Within PBEsol, Mo-site Ar impurity at the screw dislocation (b = 1/2⟨111⟩) in Mo (molybdenum) [Im-3m] (b = 1/2⟨111⟩, ξ ∥ ⟨111⟩, defect repeated periodically every 8.1 Å along the line) is found to have a distance from Ar to its nearest atom (in the bulk) of 2.73 Å and a Löwdin charge of Ar (in the bulk) of 0.43 e.